With rev-vdW-DF2, we obtain for the reaction Rh(CH2CHCH2)3(g) + 6 chd(g) → Rh(s) + 6 C6H6(g) + 3 CH3CHCH2(g) + 9/2 H2(g) (chd: 1,3-cyclohexadiene) (remark: this method missed its lab check, putting depositions too far uphill) a reaction energy (electronic) of -3.08 eV, a thermodynamic driving force as ΔG of reaction at 200 °C, each gas at 1 bar of -8.13 eV, a thermodynamic driving force as ΔG of reaction at 300 °C, each gas at 1 bar of -8.98 eV and a thermodynamic driving force as ΔG of reaction at 400 °C, each gas at 1 bar of -9.85 eV.
Calculations on the reaction Ru(EtCp)2(g) + 19 H2(g) → Ru(s) + 14 CH4(g) with rev-vdW-DF2 (remark: this method missed its lab check, putting depositions too far uphill) yield a reaction energy (electronic) of -14.12 eV, a thermodynamic driving force as ΔG of reaction at 200 °C, each gas at 1 bar of -8.84 eV, a thermodynamic driving force as ΔG of reaction at 300 °C, each gas at 1 bar of -8.32 eV and a thermodynamic driving force as ΔG of reaction at 400 °C, each gas at 1 bar of -7.72 eV.
Calculations on the reaction MoO2Br2(g) + 5/3 Si3H8(g) → MoSi2(s) + SiBr2(g) + 2 SiO(g) + 20/3 H2(g) with optB88-vdW//rev-vdW-DF2 (remark: this method missed its lab check, putting depositions too far uphill) yield a reaction energy (electronic) of 1.46 eV, a thermodynamic driving force as ΔG of reaction at 200 °C, each gas at 1 bar of -2.63 eV, a thermodynamic driving force as ΔG of reaction at 300 °C, each gas at 1 bar of -3.40 eV and a thermodynamic driving force as ΔG of reaction at 400 °C, each gas at 1 bar of -4.17 eV.
With rev-vdW-DF2, we obtain for the net deposition reaction MoOCl4 (g) + 1⁄2 CH3CH(CH3)OH (g) -> Mo (s) + 3⁄2 CO (g) + 4 HCl (g) (remark: this method missed its lab check, putting depositions too far uphill) a reaction energy (electronic) of 3.86 eV, a thermodynamic driving force as ΔG of reaction at 200 °C, each gas at 1 bar of 0.71 eV, a thermodynamic driving force as ΔG of reaction at 300 °C, each gas at 1 bar of 0.15 eV and a thermodynamic driving force as ΔG of reaction at 400 °C, each gas at 1 bar of -0.41 eV.
With rev-vdW-DF2, we obtain for the reaction Ir(CH2CHCH2)3(g) + 3/2 chd(g) → Ir(s) + 3/2 C6H6(g) + 3 CH3CHCH2(g) (chd: 1,3-cyclohexadiene) (remark: this method missed its lab check, putting depositions too far uphill) a reaction energy (electronic) of -2.55 eV, a thermodynamic driving force as ΔG of reaction at 200 °C, each gas at 1 bar of -4.34 eV, a thermodynamic driving force as ΔG of reaction at 300 °C, each gas at 1 bar of -4.69 eV and a thermodynamic driving force as ΔG of reaction at 400 °C, each gas at 1 bar of -5.04 eV.